Simulation summary

At the PET-OMAD-S (machine-learned potential) level, a neutral Zn vacancy in triclinic Mo2ZnO4 [P-1] (supercell size: 42 atoms, reference: pure elements) shows an E_f of 0.13 eV.
At the TPSS level, a neutral Si vacancy (site 3 of 3) in tetragonal Ge2Si3 [I-4m2] (30-atom supercell, Ge-rich conditions) (remark: doubtful: it includes the strain energy of another functional's geometry) shows an E_f of 2.88 eV.
According to WC, a neutral O vacancy in cubic Li3BaTa4O12 [Im-3] (supercell size: 40 atoms, reference: pure elements) (remark: doubtful: it includes the strain energy of another functional's geometry) has an E_f of 6.81 eV.
At the SevenNet-0 (machine-learned potential) level, a neutral Li interstitial defect in orthorhombic NaAlP2S6 [Fdd2] (supercell size: 40 atoms, reference: pure elements) shows an E_f of -2.09 eV.
At the LDA level, a neutral Te vacancy (next to 2 Hf and 1 Zr) in monoclinic HfZrSe3Te [Pm] (supercell size: 24 atoms, reference: pure elements) (remark: doubtful: it includes the strain energy of another functional's geometry) shows an E_f of 3.05 eV.
At the r²SCAN level, a neutral Sr self-interstitial in orthorhombic Sr5Pd2Ag [Fmmm] (supercell size: 32 atoms, reference: pure elements) shows an E_f of 2.47 eV.
At the PBEsol level, a neutral Zr vacancy in tetragonal Zr2NbSi2 [P4/mbm] (supercell size: 30 atoms, reference: pure elements) shows an E_f of 4.93 eV.
At the vdW-DF2 level, neutral antisite Ag on the Cu sublattice in orthorhombic Ba4Ag3Cu [Pmm2] (supercell size: 32 atoms, reference: pure elements) (remark: doubtful: it includes the strain energy of another functional's geometry) shows an E_f of -0.35 eV.